Computed values

PBE gives LaZr3Si4 [Pm] (-0.75% biaxial strain in the (001) plane) an average volume per atom of 19.5 Å³ per atom.
MACE-MPA-0 (machine-learned potential) predicts that AlInO3 [R-3c] has an average volume per atom of 10.3 Å³ per atom.